aluminum nitride, Be at the Al position paired with a N vacancy defect, charge -1, spin 1/2, about Cs symmetry, nucleus: Al with 3 N at 1.90 to 1.91 Å, with the most spin / PBEsol on HSE06 geometries (remark: the isotropic part lacks core polarization) / isotropic ²⁷Al hyperfine coupling a 405 MHz / axial ²⁷Al hyperfine coupling b (A∥ = a + 2b) 21.8 MHz